At the OFR2 level, CsKH2Cl4 (I422) shows a V/N of 26 Å3/atom.